First-principles data

We ran LDA on Ga2B3As3Sb2 (Imm2) and found that its theoretical band gap Eg is 0.00 eV.